First-principles data

When cubic titanium disilicide in Fm-3m, #225 is calculated with LDA, the D(E) averaged from about 0.2 eV below to about 0.2 eV above EF is 1.073 states/eV per atom, the Fermi-surface average of vF is 3.654 10⁵ m/s and the ΔE relative to Fddd is 751.7 meV/atom. We ran PBE on TiAl2 in P-3m1 and found that its D(E) averaged from about 0.2 eV below to about 0.2 eV above EF is 0.955 states/eV per atom and its Fermi-surface average of vF is 3.818 10⁵ m/s. When cubic RhAl3 in Pm-3m, #221 is calculated with PBE, the D(E) averaged from about 0.2 eV below to about 0.2 eV above EF is 0.330 states/eV per atom. When tetragonal TaVN in P4/nmm, #129 is calculated with PBEsol, the D(E) averaged from about 0.2 eV below to about 0.2 eV above EF is 0.428 states/eV per atom, the Hill-averaged shear modulus GH is 166.4 GPa, the modulus of elasticity (Hill average) is 421.6 GPa, the elastic constant C11 is 538.9 GPa, the elastic constant C12 is 239.9 GPa and the elastic constant C13 is 167.6 GPa. We ran PBE on RuO2 in P42/mnm (+1.5% biaxial strain in the (001) plane) and found that its D(E) averaged from about 0.2 eV below to about 0.2 eV above EF is 0.632 states/eV per atom, its total energy per atom referenced to zero strain is 5.777 meV/atom and its average in-plane stress (tensile positive) is 5.505 GPa. We ran r2SCAN on rutile-type rhodium dioxide (biaxially strained by -3% in the (110) plane) and found that its D(E) averaged from about 0.2 eV below to about 0.2 eV above EF is 0.563 states/eV per atom, its isotropically averaged Drude plasma energy is 3.690 eV, its direction-averaged resistivity scaling figure of merit (ρ0λ) is 11.38 10⁻¹⁶ Ω m², its total energy per atom referenced to zero strain is 40.82 meV/atom and its average in-plane stress (tensile positive) is -22.40 GPa. When Sc2In in P63/mmc is calculated with vdW-DF-cx, the D(E) averaged from about 0.2 eV below to about 0.2 eV above EF is 1.376 states/eV per atom. When orthorhombic osmium diboride (biaxially strained by +2.4% in the (010) plane) is calculated with PBE, the D(E) averaged from about 0.2 eV below to about 0.2 eV above EF is 0.230 states/eV per atom, the total energy per atom referenced to zero strain is 20.30 meV/atom and the average in-plane stress (tensile positive) is 14.14 GPa. When A15 Mo3Al in Pm-3n, #223 (under 6 GPa) is calculated with LDA, the D(E) averaged from about 0.2 eV below to about 0.2 eV above EF is 0.378 states/eV per atom. When tetragonal TaNb in P4/nmm, #129 is calculated with r2SCAN, the D(E) averaged from about 0.2 eV below to about 0.2 eV above EF is 1.314 states/eV per atom, the Fermi-surface average of vF is 5.347 10⁵ m/s, the Hill-averaged shear modulus GH is 45.52 GPa, the modulus of elasticity (Hill average) is 126.4 GPa, the elastic constant C11 is 263.5 GPa and the elastic constant C12 is 154.2 GPa. When V in Im-3m (+0.5% biaxial strain in the (001) plane) is calculated with PBE, the D(E) averaged from about 0.2 eV below to about 0.2 eV above EF is 1.806 states/eV per atom, the Fermi-surface average of vF is 3.873 10⁵ m/s, the isotropically averaged Drude plasma energy is 8.026 eV, the Drude ħω_p (ab-plane component) is 8.003 eV, the c-axis unscreened plasma energy is 8.072 eV and the direction-averaged resistivity scaling figure of merit (ρ0λ) is 3.518 10⁻¹⁶ Ω m². Measurements on unstrained V (Im-3m) find a plasma energy of 5.29 eV (from infrared Drude fit, optical), a plasma energy of 4.92 eV (from infrared Drude fit, optical) and a plasma energy of 5.2 eV. When L12 LaPd3 (biaxially strained by -2.4% in the (001) plane) is calculated with r2SCAN, the D(E) averaged from about 0.2 eV below to about 0.2 eV above EF is 0.228 states/eV per atom, the Fermi-surface average of vF is 7.895 10⁵ m/s, the isotropically averaged Drude plasma energy is 4.657 eV, the Drude ħω_p (ab-plane component) is 4.617 eV, the c-axis unscreened plasma energy is 4.735 eV and the direction-averaged resistivity scaling figure of merit (ρ0λ) is 18.74 10⁻¹⁶ Ω m². When trigonal discandium carbide in P-3m1, #164 is calculated with PBE, the D(E) averaged from about 0.2 eV below to about 0.2 eV above EF is 0.902 states/eV per atom and the Fermi-surface average of vF is 2.090 10⁵ m/s. We ran rVV10 on WMoIrPt in Pmm2 (on the lattice of WMoIrCu) and found that its D(E) averaged from about 0.2 eV below to about 0.2 eV above EF is 0.522 states/eV per atom and its Fermi-surface average of vF is 5.142 10⁵ m/s. We ran r2SCAN on rock-salt hafnium monocarbide and found that its D(E) averaged from about 0.2 eV below to about 0.2 eV above EF is 0.121 states/eV per atom, its isotropically averaged Drude plasma energy is 3.676 eV and its direction-averaged resistivity scaling figure of merit (ρ0λ) is 27.95 10⁻¹⁶ Ω m². When Mo2Al3 in I4/mmm is calculated with PBE, the D(E) averaged from about 0.2 eV below to about 0.2 eV above EF is 0.561 states/eV per atom. We ran WC on TaC2 in P6/mmm and found that its D(E) averaged from about 0.2 eV below to about 0.2 eV above EF is 0.451 states/eV per atom and its Fermi-surface average of vF is 7.730 10⁵ m/s. We ran LDA on TaNbN2 in Pmm2 and found that its D(E) averaged from about 0.2 eV below to about 0.2 eV above EF is 0.069 states/eV per atom. We ran r2SCAN on B2 AuZn in Pm-3m, #221 (under 5 GPa) and found that its D(E) averaged from about 0.2 eV below to about 0.2 eV above EF is 0.224 states/eV per atom, its Fermi-surface average of vF is 15.34 10⁵ m/s, its isotropically averaged Drude plasma energy is 9.762 eV and its direction-averaged resistivity scaling figure of merit (ρ0λ) is 8.157 10⁻¹⁶ Ω m². When NaTl-type NaIn (biaxially strained by +1.2% in the (001) plane) is calculated with r2SCAN, the D(E) averaged from about 0.2 eV below to about 0.2 eV above EF is 0.162 states/eV per atom, the Fermi-surface average of vF is 7.229 10⁵ m/s, the total energy per atom referenced to zero strain is 0.845 meV/atom and the average in-plane stress (tensile positive) is 0.451 GPa. When Ag in Fm-3m (+1.5% shear strain between [001] and [110]) is calculated with SCC-DFTB (tight binding), the D(E) averaged from about 0.2 eV below to about 0.2 eV above EF is 0.337 states/eV per atom, the Fermi-surface average of vF is 11.65 10⁵ m/s, the total energy per atom referenced to zero strain is -0.112 meV/atom and the tangential stress is 0.055 GPa. We ran PBEsol on cubic Laves phase ZrW2 and found that its D(E) averaged from about 0.2 eV below to about 0.2 eV above EF is 0.441 states/eV per atom, its isotropically averaged Drude plasma energy is 4.702 eV and its direction-averaged resistivity scaling figure of merit (ρ0λ) is 14.33 10⁻¹⁶ Ω m². We ran PBEsol on L10 PdAg in P4/mmm and found that its D(E) averaged from about 0.2 eV below to about 0.2 eV above EF is 0.436 states/eV per atom, its Fermi-surface average of vF is 7.113 10⁵ m/s, its Hill-averaged shear modulus GH is 50.65 GPa, its modulus of elasticity (Hill average) is 137.3 GPa, its elastic constant C11 is 240.2 GPa and its elastic constant C12 is 95.56 GPa. We ran PBE on rock-salt TiN in Fm-3m (-3.6% uniaxial strain along [110]) and found that its D(E) averaged from about 0.2 eV below to about 0.2 eV above EF is 0.419 states/eV per atom, its Fermi-surface average of vF is 6.950 10⁵ m/s, its isotropically averaged Drude plasma energy is 7.707 eV, its direction-averaged resistivity scaling figure of merit (ρ0λ) is 6.045 10⁻¹⁶ Ω m², its total energy per atom referenced to zero strain is 18.15 meV/atom and its uniaxial stress (tension positive) is -16.98 GPa. In experiments on unstrained TiN (Fm-3m), the plasma energy is 7 eV.